First-principles data

[GGA-PBEsol] molybdenum (space group Im-3m), arsenic atoms randomly occupying molybdenum lattice sites, concentration of 3.0 per 100 host sites: shortest As–As distance = 3.00 Å, shortest As–Mo distance = 2.60 Å, shortest Mo–Mo distance = 2.66 Å